Computed values

crystal; symmetry; system; functional; computed band gap E_g [eV]
PdNi2S4; Cmmm; -; hybrid DFT (HSE06); 0.00
InAl2Y6Ag3; Immm; using the Mg3Y6Al2In cell parameters; DFT (PBEsol); 0.00
Mg2SnNa2Te4; C2/m; -; hybrid DFT (HSE06); 1.18
PtRhHf; P6_3/mmc; -; HSE12s; 0.00